{"formula": "(101) twin boundary of MnP-structure NiSi doped with O on an interstitial site", "case": "one segregated atom for every 1.01 nm² of boundary", "xc": "RPBE", "remark": "not checked against measurements", "segregation energy from its most stable form, which pushes one Ni off its site into an interstice, in bulk NiSi (negative if bound) (most stable site) [eV]": -1.71}